Computed values

## PbNb$_6$O$_{16}$ [Amm2]
SevenNet-l3i5 (machine-learned potential) results
energy of formation: -2.42 eV per atom

## perovskite-type Mn$_4$C [Pm-3m], +3.6% strain along [001], no Poisson relaxation
DFT-PBEsol results
remark: doubtful
density of states within about 0.2 eV of the Fermi level: 0.834 states/eV per atom
largest spin moment on one atom: 3.266 μB
magnetocrystalline anisotropy (positive for an easy axis): -0.016 meV/atom
magnetocrystalline anisotropy per volume (positive for an easy axis): -0.234 MJ/m³
orbital moment of the most magnetic element: 0.021 μB
energy relative to the unstrained cell: 19.80 meV/atom

## ordered Zr$_{0.25}$Ti$_{0.75}$S$_2$ [R-3m]
r²SCAN+D3(BJ) results
energy of formation: -1.63 eV per atom

## FeGeO$_2$ [P4/nmm], at the lattice parameters of SnGeO$_2$
r²SCAN+rVV10 results
net moment: 1.00 μB per atom